Task: estimate the r2SCAN on HSE06 geometries result for a sulfur-on-oxygen substitution neighboring a tungsten-on-hafnium substitution (S_O–W_Hf) in baddeleyite-type HfO2 (charge -1, spin 3/2, on the O site with 3 Hf at a mean 2.08 Å, about C1 symmetry, nucleus: Hf with 7 O at 2.05 to 2.31 Å, 3.13 Å from the atom with the most spin) (remark: hardly checked against measurements for such a metal; the isotropic part lacks core polarization).
Answer: ¹⁷⁷Hf Fermi contact hyperfine interaction 5.42 MHz and ¹⁷⁷Hf anisotropic hyperfine parameter b (A∥ = a + 2b) -0.14 MHz